compound	symmetry	method	formation energy [eV per atom]
SrAu₂Ge₂	I4/mmm	DFT (r2SCAN)	-0.5